Calculated properties

Calculations on a surface O atom (bonded to Ga, and to Si of the adsorbate; 1.0 Å below the adsorbate-free surface's top heavy atom) beside reacted SiCl4 (split into Cl3Si (on O) and Cl (on Ga)) on OH-terminated amorphous InGaZnO4 (6.9 OH nm⁻²) (coverage = 0.86/nm2) with r2SCAN+rVV10 (remark: one small patch, and a learned potential made the glass; the surface is metastable, as it has a lower form; other products may be lower) yield a length of the O–Ga bond of 1.90 Å and a substrate–adsorbate bond distance d(O–Si) of 1.58 Å.